DFT results

PBEsol on HSE06 geometries gives the (Al_{Hf} + Al_{Hf}) complex in monoclinic HfO₂ (charge -1, spin 1/2, about C1 symmetry) (remark: this charge is never the stable one) a total aluminum spin population of -0.01 electrons, a total hafnium spin population of 0.00 electrons and a total oxygen spin population of 1.01 electrons. HSE06 on r²SCAN+rVV10 geometries predicts that a Pca2_1 ZrO₂ (001) slab in vacuum (7 cation layers) (polar axis c, bare, faces named by its polarization as cut) (remark: not checked against measurements; the film left that phase as it relaxed, and what it became depends on the search) has an E_vac at the face with positive polarisation charge referenced to E_vac at the face with negative polarisation charge of 0.01 eV. rev-vdW-DF2 predicts that the reaction W(CH3)6* → W(CH2)(CH3)5* + H* on Si-terminated tetragonal WSi2(112) precovered with 3.2 N(CH3)2 per nm² (1.24 nm² cell) (remark: this method missed its lab check on clean surfaces' barriers) has a forward barrier E_a,fwd, referenced to the adsorbed reactant of 1.39 eV and an E_TS relative to the gas-phase reactant of 0.79 eV. r²SCAN+rVV10 with PBEsol's Born charges and ε∞ predicts that rutile TiO₂ codoped with 1 La_Ti and 1 P_Ti per 16 f.u. (lowest arrangement found, stress-free, space group P1, the ideal rutile cell's axes a ≤ b, single domain at 0 K and fixed strain) (remark: this method missed its lab check; the rutile cell is partly reconstructed; the rutile cell can't hold a distortion that may lower it; the cell is polar, so this may be a frozen ferroelectric's response; undoped rutile TiO2 comes out much too soft) has an average static permittivity ⟨ε_s⟩ of 79.7, a total (electronic + ionic) dielectric constant along a of 66.0, a total (electronic + ionic) dielectric constant along b of 74.2 and a zero-frequency relative permittivity for E ∥ c of 98.8. r2SCAN predicts that interstitial C in TaB2 [P6/mmm] (another low site, C next to 2 B, 1.03 Å from the nearest ideal B site) (remark: not checked against measurements; the real crystal is probably full of vacancies, unlike this ideal one) has a ΔE vs. r2SCAN ground-state site (C coordinated by 2 B, off-site host B), excl. ZPE of 0.19 eV. HSE06 gives Al on Hf's site next to Ti on Hf's site in HfZrO4 [Pc] (an ordered alloy, in its lowest form at each charge) (remark: its two charges lie on unlike sites or axes; not checked against measurements) a transition level ε(1−/2−) measured from the VBM of 3.94 eV, a pressure coefficient of the energy separation from the VBM up to the (-1/-2) level of 27 meV/GPa and a d(E_C − E_T)/dp, -1/-2 level of -16 meV/GPa. PBEsol ΔSCF on r²SCAN+rVV10 geometries gives a surface Mo atom (bonded to 10 Mo, and to Cl of the adsorbate; level with the adsorbate-free surface's top heavy atom; one of 6 alike) beside reacted SiMeCl3 (split into CH3Si (on Mo) and 3 × Cl (on Mo)) on bare (110)-oriented molybdenum surface (coverage 0.89 per nm²) (remark: its lab check passed, but had no case like this; other products may be lower) a Mo 3d5/2 binding energy (referenced to the Fermi level, calibrated to one measured line) of 227.72 eV and a Mo 3d5/2 chemical shift referenced to the substrate's own Mo 3d5/2 line of -0.18 eV. RPBE//r²SCAN+rVV10 gives the reaction N2H4 → NHNH2* + H* (dissociative adsorption) on bare monoclinic WO3(001) (1.08 nm² cell) (remark: not checked against measurements; a structure isn't fully relaxed; charge probably enters the slab's conduction band, so it's sensitive to the k-mesh and method; its electronic state is in doubt) a reaction energy for the lowest-energy site found, from separated reactants to product of 0.29 eV. LAK on r²SCAN geometries gives an O atom (neighbours Ga at 1.85 Å (which has 3 O), Ga at 1.89 Å (4 O), Ga at 1.90 Å (5 O); 2.15 Å from the defect) at an O vacancy holding one H (charge +1; as H on metal; the missing O was bonded to 3 Ga; nearest metals Ga at 1.7 Å, Ga at 1.9 Å, Ga at 2.4 Å, Ga at 3.6 Å and Ga at 3.8 Å) in amorphous In-Ga-Zn oxide (In:Ga:Zn = 1:4:1) (remark: such values missed their lab check; a learned potential made the glass) an oxygen-17 quadrupolar coupling C_Q of 5.87 MHz and an electric field gradient asymmetry parameter of 0.05. r2SCAN predicts that an In atom (bonded to 5 O; 2.97 Å from the defect) at an O vacancy (charge +2; the missing O was bonded to 4 In; nearest metals In at 2.1 Å, In at 2.2 Å, In at 2.5 Å, In at 2.7 Å and In at 3.0 Å) in amorphous mixed oxide of indium, gallium and zinc in the atomic proportions 10:1:1 (remark: such values missed their lab check, which had only other elements; a learned potential made the glass; includes a lasting rearrangement of the glass) has a C_Q (e²qQ/h) of ¹¹⁵In of 259 MHz and an electric field gradient asymmetry parameter of 0.86. r²SCAN on HSE06 geometries gives the (Mg_{Al} + Mg_{Al}) complex in sapphire (Al₂O₃) (charge +1, spin 3/2, about C1 symmetry, nucleus: O with 4 Al at 1.87 to 2.14 Å, 2.46 Å from the atom with the most spin) (remark: the ground state is unsure) a C_Q(¹⁷O) of -1.73 MHz and a Voronoi atomic spin population ρ of 0.226 electrons. ωB97X-D3(BJ) predicts that the product complex for the gas-phase protonolysis reaction HfH₂(CH₃O)₂ + H₂ → HfH₃(CH₃O) + CH₃OH (singlet) has a d(H–O) for the bond formed by the reaction of 0.96 Å and a MBO of the H–O bond that forms in the reaction of 0.95. r²SCAN+rVV10 predicts that a single Zr adatom at a type-A step edge (square microfacet) of Ir(111) has a shortest distance to an Ir atom at the bottom of the step of 2.60 Å, a Bader charge at the foot of the step of 1.65 e and a Hirshfeld local magnetic moment magnitude at the bottom of the step of 0.00 μB. LAK on r²SCAN geometries predicts that an O atom (bonded to 3 In; 3.33 Å from the defect) at an O vacancy holding two H (charge 0; as two H on metals; the missing O was bonded to 3 In and 1 Zn; nearest metals In at 1.7 Å, Zn at 2.3 Å, In at 2.4 Å, In at 2.7 Å and In at 3.6 Å) in amorphous oxide of In and Zn in the atomic ratio 1:3 (remark: such values missed their lab check; a learned potential made the glass) has an oxygen-17 quadrupolar coupling C_Q of 4.38 MHz. r²SCAN + harmonic transition-state theory gives a Si dangling bond (backed by three N) near the interface of Si3N4 on the polar faces of Al0.25Ga0.75N (5.1 Å into the amorphous Si3N4 from interface 2, the N face, (000-1), of Al0.25Ga0.75N against Si3N4, total charge 0, reaction: among the atoms of Si-H + NH3, a step that breaks Si-H, Si-H and N-H and forms Si-H, Si-H and H-N) (remark: one path at one site in one model; a more direct path may be much lower; only H's modes are counted, with one too many at the saddle; no tunnelling; not checked against measurements) a deuterium kinetic isotope effect (k_H/k_D) on the forward rate constant at 125 °C of 1.7, a deuterium kinetic isotope effect (k_H/k_D) on the forward rate constant at 400 °C of 1.2, a ratio of reverse rate constants for H and D, k_r(H)/k_r(D), at 125 °C of 1.7 and a ratio of reverse rate constants for H and D, k_r(H)/k_r(D), at 400 °C of 1.2. LAK on r²SCAN geometries gives a Ga atom (bonded to 4 O; 3.31 Å from the defect) at interstitial H (charge +1; as a hydroxyl; nearest metals Zn at 2.5 Å, Zn at 2.6 Å, Ga at 3.3 Å, Zn at 3.4 Å and In at 3.4 Å) in underdense amorphous InGaZnO₄ of density 5.24 g/cm³ (remark: such values missed their lab check; a learned potential made the glass; includes a lasting rearrangement of the glass) a quadrupole interaction constant C_Q of the ⁷¹Ga nucleus of 11.4 MHz. r2SCAN predicts that an H atom (neighbours Ga at 1.66 Å (which has 3 O), Ga at 1.83 Å (4 O); nearest O at 2.77 and 2.79 Å) at an O vacancy holding one H (charge +1; as H on metal; the missing O was bonded to 3 Ga; nearest metals Ga at 1.8 Å, Ga at 1.9 Å, Ga at 2.9 Å, Ga at 3.5 Å and Zn at 3.5 Å) in amorphous oxide of Ga and Zn in the atomic ratio 2:1 (remark: such values missed their lab check, which had only other elements; a learned potential made the glass) has a ²H quadrupole coupling constant C_Q of 0.068 MHz and an electric field gradient asymmetry parameter of 0.32. r2SCAN predicts that layered hexagonal AlN co-doped with 16.7 cat% Zn and 16.7 cat% Zr, held flat (clamped to the wurtzite phase's (0001) plane at -3% biaxial strain, one quasi-random Al32Zn8Zr8N48 cell) (remark: not checked against measurements) has a relative energy (wurtzite film = 0) of 502.5 meV per formula unit. HSE06 on r²SCAN geometries predicts that Si_C at the C core of the basal-plane 30° Shockley partial dislocation in SiC [No. 186] (4H polytype, Burgers vector 1/3⟨1-100⟩, line along ⟨11-20⟩, glide plane (0001), core structure: glide set, with its core atoms paired along the line, one defect per 12.3 Å of line) (remark: the same calculation in r2SCAN missed its lab check in Si) has a defect–dislocation interaction energy, attraction counted as positive, Fermi energy 0.46 eV above the valence band edge of 2.76 eV and a defect–dislocation interaction energy, attraction counted as positive, Fermi energy 2.39 eV above the valence band edge of 2.35 eV. harmonic transition-state theory on RPBE//rev-vdW-DF2 gives the surface step Rh(COD)* + O* → Rh* + cyclo[CH(O)CH₂CH₂CHCHCH₂CH₂CH]* on Rh(100) (cod: 1,5-cyclooctadiene) (remark: the saddle is only one stage's, and another may be higher; DFT didn't follow the whole path) a log10 k_fwd (s⁻¹ per site, unit coverages) at 200 °C of -14.9, a log10 k_fwd (s⁻¹ per site, unit coverages) at 300 °C of -10.3, a log10 k_fwd (s⁻¹ per site, unit coverages) at 400 °C of -7.1 and a log10 of the reverse rate constant in s⁻¹ at 300 °C, per site at unit coverages of 3.8. LAK on r²SCAN geometries gives an O atom (bonded to 2 In and 2 Ga; 3.87 Å from the defect) at interstitial H (charge +1; as a hydroxyl; nearest metals Ga at 2.2 Å, In at 2.6 Å, In at 3.0 Å, Ga at 3.1 Å and In at 3.2 Å) in amorphous oxide of In and Ga in the atomic ratio 3:1 (remark: such values missed their lab check; a learned potential made the glass) an oxygen-17 quadrupolar coupling C_Q of -2.12 MHz. r2SCAN gives Zr_Al near the a-ZrO₂/a-Al₂O₃ interface (2.0 Å into the amorphous Al2O3 from interface 1, at a site bonded to 5 O, Fermi level at the VBM of amorphous ZrO2, against hcp Zr and fcc Al) (remark: one site in one model; not checked against measurements) a formation energy, charge state +1 of -3.43 eV. HSE06-D3(BJ)//r²SCAN+rVV10 predicts that the reaction Y* + TMEDA(g) → Y(TMEDA)* (TMEDA = tetramethylethylenediamine) at a top Y atom (originally bonded to 3 O and 3 F) on fluorinated bixbyite Y2O3(111), with 3.1 F per nm² (1.94 nm² cell) (remark: not checked against measurements) has a reaction energy for uptake of the ligand of -1.14 eV. PBEsol on r²SCAN geometries gives substitutional Nb on the Hf site in amorphous Hf₄₁Si₁₁N₄₈ (mean over sites) (remark: not checked against measurements; a learned potential made the glass) an E_sub (vs. bulk Nb and bulk Hf) of 1.33 eV. r2SCAN gives the (C_{Ge} + N_{Ge}) complex in diamond-cubic Ge (net spin 1 μB at charge 0 and 0 μB at charge -1) (remark: such values missed their lab check) a Franck–Condon relaxation energy in charge state 0 after a vertical transition from charge state -1 of 0.08 eV, a Huang–Rhys factor on the q = 0 potential energy surface, starting from the q = -1 structure of 4.3, an effective phonon energy ħΩ in charge state 0, along the 0/-1 configuration coordinate of 20 meV, a Franck–Condon relaxation energy in charge state -1 after a vertical transition from charge state 0 of 0.09 eV, a Huang–Rhys factor on the q = -1 potential energy surface, starting from the q = 0 structure of 4.4 and an effective phonon energy ħΩ in charge state -1, along the 0/-1 configuration coordinate of 20 meV. transition-state theory on r²SCAN+rVV10 predicts that one adsorbed W atom on the bare (100) surface of TaC (remark: this method missed its lab check on barriers) has a site-to-site jump frequency per path along the easiest direction at 25 °C of 1.4e+07 s⁻¹, a site-to-site jump frequency per path along the easiest direction at 100 °C of 1.8e+08 s⁻¹, a site-to-site jump frequency per path along the easiest direction at 250 °C of 3.4e+09 s⁻¹ and a site-to-site jump frequency per path along the easiest direction at 400 °C of 1.8e+10 s⁻¹. r²SCAN on HSE06 geometries predicts that the (C_{O} + Kᵢ) complex in quartz (SiO₂) [No. 154] (charge 0, spin 1/2, about C1 symmetry, nucleus: Si with 3 O at 1.61 to 1.62 Å and 1 C at 1.82 Å, 1.82 Å from the atom with the most spin) has a Voronoi atomic spin population ρ of 0.009 electrons. DD-PBE0 on r²SCAN geometries gives an extra Au atom in organosilicate glass (SiCOH) with CH2 as a quarter of its bridges (charge 0, mean over cells' lowest sites) (remark: not checked against measurements; the glass is a bond-switching model) a solution energy referenced to the isolated Au atom of 0.16 eV. optB88-vdW//rev-vdW-DF2 gives BH2 adsorbed on Ru(0001) precovered with 11.8 O per nm² (1.02 nm² cell) (remark: the same calculation in rev-vdW-DF2 missed its lab check on clean surfaces) a formation energy (reference species: BH₃(g), H₂(g)) of -1.20 eV and a weakening of adsorption relative to the clean surface (positive if weaker) of 0.89 eV. r2SCAN gives the point defect Ge_{S} in sphalerite (ZnS) (remark: this charge state isn't settled) a Q_Bader(Ge), q = +4 of 0.86 e, a Q_Bader(Ge), q = +1 of -0.16 e, a Q_Bader(Ge), q = 0 of -0.34 e and a Q_Bader(Ge), q = -2 of -0.57 e. r²SCAN with a full core hole gives an O atom (neighbours Zn at 1.92 Å (which has 4 O), Zn at 2.06 Å (4 O), In at 2.13 Å (5 O), In at 2.37 Å (6 O); 2.03 Å from the defect) at an O vacancy (charge +2; the missing O was bonded to 1 In and 3 Zn; nearest metals Zn at 2.2 Å, In at 2.2 Å, Zn at 2.3 Å, Zn at 2.3 Å and In at 2.8 Å) in amorphous In-Ga-Zn oxide (In:Ga:Zn = 5:1:3) (1 eV broadening, energy scale calibrated to ZnO's measured peak) (remark: not checked against measurements; a learned potential made the glass) a X-ray absorption cross-section σ at O K-edge peak 1 of 3 of 1.12 Mb, an O K-edge XAS peak cross-section (peak 2 of 3) of 0.90 Mb and an O K-edge XAS peak height (absolute cross section, 3rd of 3 peaks) of 0.35 Mb. HSE06 predicts that Fe on Ga's site with added H near the interface of Si3N4 on the polar faces of GaN (3.2 Å into the GaN from interface 1, the Ga face, (0001), of GaN against Si3N4) (remark: one site in one model; its depth differs with its charge; not checked against measurements) has an E_pass (vs. H₂ molecules, E_F at GaN midgap, exothermic if negative) of -0.19 eV.